{"formula": "[Fe(C₃H₃O₄)(H₂O)₅]2+ in water", "case": "octahedral, sextet, ligand bound by 1 carboxyl O, protonated at carboxyl O; ligand, in any protonation state: malonate", "xc": "ωB97M-V/SMD//B3LYP-D4 with no outer waters", "Wiberg bond index (WBI) for Fe–O(carboxyl)": 0.45, "smallest WBI between Fe and a coordinated water molecule": 0.22, "maximum iron–water bond order (Wiberg)": 0.26}
{"formula": "[Fe(C₂H₃O₂)(OH)(H₂O)₄]+ in water", "case": "octahedral, sextet, ligand bound by 1 carboxyl O; ligand, in any protonation state: acetate", "xc": "ωB97M-V/SMD//B3LYP-D4 with no outer waters", "Wiberg bond index (WBI) for Fe–O(carboxyl)": 0.26, "Fe-OH bond order (Wiberg)": 0.65, "smallest WBI between Fe and a coordinated water molecule": 0.19, "maximum iron–water bond order (Wiberg)": 0.24}
{"formula": "[Fe(C₂H₃O₂)(H₂O)₅]2+ in water", "case": "octahedral, sextet, ligand bound by 1 carboxyl O; ligand, in any protonation state: acetate", "xc": "ωB97M-V/SMD//B3LYP-D4 with no outer waters", "Wiberg bond index (WBI) for Fe–O(carboxyl)": 0.47, "smallest WBI between Fe and a coordinated water molecule": 0.21, "maximum iron–water bond order (Wiberg)": 0.28}
{"formula": "aqueous [Fe(C2H3O2)2(H2O)4]⁺", "case": "octahedral, sextet, ligand bound by 2 carboxyl O; ligand, in any protonation state: acetate", "xc": "ωB97M-V/SMD//B3LYP-D4 with no outer waters", "Wiberg bond index (WBI) for Fe–O(carboxyl)": 0.36, "smallest WBI between Fe and a coordinated water molecule": 0.20, "maximum iron–water bond order (Wiberg)": 0.25}